Calculated properties

Compound & Case & Functional & Remark & Result \\
\hline
amorphous In-Ga-Zn oxide (In:Ga:Zn = 5:1:6) & O atom (bonded to 2 In and 2 Zn at 1.97 to 2.24 Å), defect-free, quenched sample 6 & r²SCAN with semicore states & such values missed their lab check; a learned potential made the glass & ¹⁷O QCC (C_Q) 1.89 MHz \\
amorphous In-Ga-O with In:Ga = 1:1 & O atom (bonded to 1 In and 2 Ga; to 2 In and 2 Ga without the defect; 3.89 Å from the defect) at an O vacancy (charge +2; the missing O was bonded to 3 Ga; nearest metals Ga at 2.2 Å, Ga at 2.2 Å, Ga at 2.8 Å, Ga at 2.9 Å and Ga at 3.5 Å) & LAK on r²SCAN geometries & such values missed their lab check; a learned potential made the glass & ¹⁷O QCC (C_Q) 3.53 MHz \\
amorphous In-Zn oxide (In:Zn = 5:1) & O atom (bonded to 3 In and 1 Zn; 2.93 Å from the defect) at an O vacancy holding two H (charge +2; as one H on metal and a hydroxyl; the missing O was bonded to 2 In and 1 Zn; nearest metals Zn at 1.9 Å, In at 2.3 Å, In at 2.5 Å, Zn at 2.7 Å and In at 3.4 Å) & r2SCAN & such values missed their lab check; a learned potential made the glass & ¹⁷O QCC (C_Q) 4.80 MHz; EFG tensor asymmetry 0.47 \\
amorphous In-Ga-Zn oxide (In:Ga:Zn = 1:1:2) & O atom (bonded to 3 In and 1 Zn; 3.89 Å from the defect) at an O vacancy holding one H (charge -1; as H on metal; the missing O was bonded to 1 In, 1 Ga and 1 Zn; nearest metals Ga at 1.7 Å, In at 2.2 Å, Zn at 2.4 Å, Zn at 3.1 Å and Zn at 3.2 Å) & HSE06 on r²SCAN geometries & such values missed their lab check; a learned potential made the glass; it may ionize in a larger cell; metals trap two of the electrons, and in HSE06 such forms are almost never as stable as charge +1 & ¹⁷O QCC (C_Q) 2.79 MHz \\